{"formula": "Zr₂RhPt₃Si₄", "sg": "P-4m2, tetragonal", "case": "neutral point defect v_{Si} (site 1 of 3), relative to the pure elements, supercell of 40 atoms", "xc": "r²SCAN+SOC", "remark": "doubtful: it includes the strain energy of another functional's geometry", "defect formation enthalpy ΔHf [eV]": 1.8}
{"formula": "Ta₃Pt", "sg": "Pm-3n, cubic", "case": "neutral point defect v_{Pt}, 32-atom simulation cell, Ta-rich chemical potentials", "xc": "HSE06", "remark": "doubtful: it includes the strain energy of another functional's geometry", "defect formation enthalpy ΔHf [eV]": 3.4}
{"formula": "In₂GaP₂As", "sg": "Pm, monoclinic", "case": "neutral point defect v_{P} (site 2 of 4), relative to the pure elements, supercell of 24 atoms", "xc": "SevenNet-l3i5 (machine-learned potential)", "defect formation enthalpy ΔHf [eV]": 2.3}
{"formula": "SrCa₃Sn₄O₁₂", "sg": "Pm, monoclinic", "case": "neutral point defect v_{O} (site 8 of 8), relative to the pure elements, supercell of 40 atoms", "xc": "MACE-MPA-0 (machine-learned potential)", "defect formation enthalpy ΔHf [eV]": 4.4}
{"formula": "BaCuBiAs", "sg": "P4/nmm, tetragonal", "case": "neutral point defect v_{Ba}, relative to the pure elements, supercell of 32 atoms", "xc": "PET-OMat-S (machine-learned potential)", "defect formation enthalpy ΔHf [eV]": 3.3}
{"formula": "Mg₂SnZnO₄", "sg": "Pm, monoclinic", "case": "neutral point defect Sn_{Mg} (site 1 of 2), relative to the pure elements, supercell of 32 atoms", "xc": "HSE06", "defect formation enthalpy ΔHf [eV]": 4.1}
{"formula": "CaMn₂NAs", "sg": "Cmcm, orthorhombic", "case": "neutral point defect v_{Ca}, relative to the pure elements, supercell of 30 atoms", "xc": "PBEsol", "defect formation enthalpy ΔHf [eV]": 4.0}
{"formula": "La₃Co₂In₄", "sg": "P3, trigonal", "case": "neutral point defect La_{Co} (6-fold site), relative to the pure elements, supercell of 27 atoms", "xc": "r2SCAN", "defect formation enthalpy ΔHf [eV]": 0.4}
{"formula": "Ta₂Nb₂MoP₅", "sg": "P-6m2, hexagonal", "case": "neutral point defect Taᵢ, relative to the pure elements, supercell of 30 atoms", "xc": "SevenNet-l3i5 (machine-learned potential)", "defect formation enthalpy ΔHf [eV]": 6.1}
{"formula": "AgIn₃As₂Se₂", "sg": "P-4m2, tetragonal", "case": "neutral point defect v_{As}, relative to the pure elements, supercell of 32 atoms", "xc": "r2SCAN", "defect formation enthalpy ΔHf [eV]": 2.9}
{"formula": "ScZnGaAl", "sg": "Pmmm", "case": "neutral Sc vacancy, 32-atom cell, from the pure elements", "xc": "PBEsol", "defect formation enthalpy ΔHf [eV]": 2.8}
{"formula": "Ti₆GaSi", "sg": "P-6m2, hexagonal", "case": "neutral point defect Ga_{Ti} (site 1 of 2), relative to the pure elements, supercell of 24 atoms", "xc": "r²SCAN-L", "remark": "doubtful: it includes the strain energy of another functional's geometry", "defect formation enthalpy ΔHf [eV]": 0.1}
{"formula": "La2Pd3Zn6", "sg": "P31m", "case": "neutral Zn interstitial, 33-atom cell, from the pure elements", "xc": "HSE06", "remark": "doubtful: it includes the strain energy of another functional's geometry", "defect formation enthalpy ΔHf [eV]": 0.9}
{"formula": "Mg₂ScTi₃S₈", "sg": "R-3m, rhombohedral", "case": "neutral point defect v_{Ti}, relative to the pure elements, supercell of 28 atoms", "xc": "HSE06", "remark": "doubtful: it includes the strain energy of another functional's geometry", "defect formation enthalpy ΔHf [eV]": 3.1}
{"formula": "Ru₂O₅", "sg": "C2/m, monoclinic", "case": "neutral point defect v_{Ru}, 28-atom simulation cell, O-rich chemical potentials", "xc": "r2SCAN", "defect formation enthalpy ΔHf [eV]": 1.9}
{"formula": "BaPd₃Ge", "sg": "Imma, orthorhombic", "case": "neutral point defect v_{Pd} (site 2 of 2), relative to the pure elements, supercell of 30 atoms", "xc": "PET-OMat-S (machine-learned potential)", "defect formation enthalpy ΔHf [eV]": 1.0}
{"formula": "InGa₅Te₃Se₃", "case": "neutral point defect Se_{Te} (site 1 of 3) in a sheet, relative to the pure elements, supercell of 36 atoms", "xc": "PET-OMat-S+D3(BJ) (machine-learned potential)", "defect formation enthalpy ΔHf [eV]": -0.5}
{"formula": "BiGaO₃", "sg": "Cm, monoclinic", "case": "neutral point defect Ga_{Bi}, relative to the pure elements, supercell of 30 atoms", "xc": "PBEsol", "defect formation enthalpy ΔHf [eV]": 0.2}
{"formula": "KCaCl₃", "sg": "Cmcm, orthorhombic", "case": "neutral point defect v_{Cl} (site 1 of 2), relative to the pure elements, supercell of 30 atoms", "xc": "r2SCAN", "defect formation enthalpy ΔHf [eV]": 4.9}
{"formula": "PtGeTe", "sg": "Pca21", "case": "neutral Te-on-Ge antisite, 24-atom cell, from the pure elements", "xc": "PBEsol", "defect formation enthalpy ΔHf [eV]": 1.2}
{"formula": "Y₃Al₂", "sg": "P4/mbm, tetragonal", "case": "neutral point defect v_{Y} (4-fold site), 30-atom simulation cell, Al-rich chemical potentials", "xc": "r²SCAN+SOC", "defect formation enthalpy ΔHf [eV]": 1.6}
{"formula": "double perovskite Ba₂MgUO₆", "case": "neutral point defect Mg_{U}, relative to the pure elements, supercell of 40 atoms", "xc": "r2SCAN", "remark": "doubtful: it includes the strain energy of another functional's geometry", "defect formation enthalpy ΔHf [eV]": 13.2}
{"formula": "BaScIrO₆", "sg": "P312, trigonal", "case": "neutral point defect Baᵢ, relative to the pure elements, supercell of 27 atoms", "xc": "MACE-MPA-0 (machine-learned potential)", "defect formation enthalpy ΔHf [eV]": -3.9}
{"formula": "BaFe₂Al₉", "sg": "P6/mmm, hexagonal", "case": "neutral point defect Cᵢ, relative to the pure elements, supercell of 24 atoms", "xc": "PBEsol", "defect formation enthalpy ΔHf [eV]": 2.4}
{"formula": "BaY2O4", "sg": "Fd-3m", "case": "neutral O vacancy, 28-atom cell, from the pure elements", "xc": "r²SCAN+D3(BJ)", "defect formation enthalpy ΔHf [eV]": 6.8}
{"formula": "ZrTeS₄", "case": "neutral point defect Te_{Zr} in a sheet, relative to the pure elements, supercell of 36 atoms", "xc": "PBEsol", "defect formation enthalpy ΔHf [eV]": 4.8}
{"formula": "TaWMoSe6", "sg": "Cm", "case": "neutral Mo-on-Se antisite (site 3 of 6), 27-atom cell, from the pure elements", "xc": "HSE06", "remark": "doubtful: it includes the strain energy of another functional's geometry", "defect formation enthalpy ΔHf [eV]": 4.1}
{"formula": "EuCd₂Sb₂", "sg": "P-3m1, trigonal", "case": "neutral point defect Cdᵢ, relative to the pure elements, supercell of 30 atoms", "xc": "PBEsol", "defect formation enthalpy ΔHf [eV]": 1.3}
{"formula": "K2CdPbO4", "sg": "P2/m", "case": "neutral H interstitial, 32-atom cell, from the pure elements", "xc": "HSE06", "remark": "doubtful: it includes the strain energy of another functional's geometry", "defect formation enthalpy ΔHf [eV]": 0.2}
{"formula": "SrSbAsO₆", "sg": "P312, trigonal", "case": "neutral point defect Asᵢ, relative to the pure elements, supercell of 27 atoms", "xc": "MACE-MPA-0 (machine-learned potential)", "remark": "doubtful", "defect formation enthalpy ΔHf [eV]": 4.3}
{"formula": "Sr2CaGa2Ge2", "sg": "Immm", "case": "neutral Ca vacancy, 35-atom cell, from the pure elements", "xc": "PBEsol", "defect formation enthalpy ΔHf [eV]": 2.9}
{"formula": "Ga₂Al₄N₅P", "sg": "P3m1, trigonal", "case": "neutral point defect Nᵢ, relative to the pure elements, supercell of 36 atoms", "xc": "vdW-DF2", "remark": "doubtful: it includes the strain energy of another functional's geometry", "defect formation enthalpy ΔHf [eV]": 0.2}